Computed values

We ran DFT (PBE) on a (100)-oriented surface of PdNiGe$_{2}$ (Pmn2$_{1}$) (3.6 Å thick film) and found that its surface energy is 1.0 J/m^2.

When a (11-20)-oriented surface of Al$_{5}$PAs$_{4}$ (R3m) (4.0 Å thick film) is calculated with PET-MAD-S 1.6 (machine-learned potential), the surface energy is 0.7 J/m^2.

When a (11-20)-oriented surface of Si$_{2}$CGe (P3m1) (5.1 Å thick film) is calculated with DFT (PBEsol), the surface energy is 0.7 J/m^2.

We ran MACE-MPA-0 (machine-learned potential) on the (100) surface of TaW (Cmmm) (11.3 Å film) and found that its surface energy is 3.3 J/m^2.

We ran DFT (PBEsol) on a (010)-oriented surface of m-HfO$_{2}$ (10.3 Å thick film) (remark: doubtful: it includes the strain energy of another functional's geometry) and found that its surface energy is 2.8 J/m^2.

When a (110)-oriented surface of V$_{2}$MnCo (P4/mmm) (8.1 Å thick film) is calculated with r2SCAN meta-GGA (remark: doubtful: it includes the strain energy of another functional's geometry), the surface energy is 2.9 J/m^2.

We ran PET-OMat-S (machine-learned potential) on a (100)-oriented surface of LiLaBi$_{2}$ (P4/nmm) (9.1 Å thick film) and found that its surface energy is 0.7 J/m^2.

When the (110) surface of TiWSi4 (F222) (6.1 Å film) is calculated with optB88-vdW (remark: doubtful: it includes the strain energy of another functional's geometry), the surface energy is 2.4 J/m^2.

When the (001) surface of Nb4AlTe8 (F-43m) (5.6 Å film) is calculated with revPBE (remark: doubtful: it includes the strain energy of another functional's geometry), the surface energy is 0.2 J/m^2.

We ran r2SCAN meta-GGA on a (0001)-oriented surface of Hg$_{3}$Li (P6$_{3}$/mmc) (7.2 Å thick film) (remark: doubtful: it includes the strain energy of another functional's geometry) and found that its surface energy is 0.5 J/m^2.

We ran WC on a (110)-oriented surface of c-BN (6.4 Å thick film) (remark: doubtful: it includes the strain energy of another functional's geometry) and found that its surface energy is 3.2 J/m^2.

When the (010) surface of YSc2In2N5 (Imm2) (9.2 Å film) is calculated with PET-MAD-S 1.6 (machine-learned potential), the surface energy is 1.1 J/m^2.

When a (11-20)-oriented surface of CuPt-ordered GaAlAs$_{2}$ (4.0 Å thick film) is calculated with DFT (PBE) (remark: doubtful: it includes the strain energy of another functional's geometry), the surface energy is 0.5 J/m^2.

We ran DFT (PBE) on the (001) surface of LiAlO2 (P41212) (9.4 Å film) (remark: doubtful: it includes the strain energy of another functional's geometry) and found that its surface energy is 1.6 J/m^2.

We ran revPBE on the (001) surface of stishovite (SiO2) (P42/mnm) (8.1 Å film) (remark: doubtful: it includes the strain energy of another functional's geometry) and found that its surface energy is 2.2 J/m^2. When SiO2 (amorphous) is measured, the mean surface energy is 0.27 J/m² (surface enthalpy).

When a (100)-oriented surface of WAl$_{2}$ (Cmmm) (5.5 Å thick film) is calculated with optB88-vdW (remark: doubtful: it includes the strain energy of another functional's geometry), the surface energy is 1.9 J/m^2.